First-principles data

## Ni impurity in the coherent twin boundary (Σ3 [1-10](111) symmetric tilt) of FCC Rh, substitutional solute on the Rh site, 5.33 atoms nm⁻²
LDA results
remark: the functionals differ on the solute's moment
magnetic moment of the Ni solute: 0.00 μB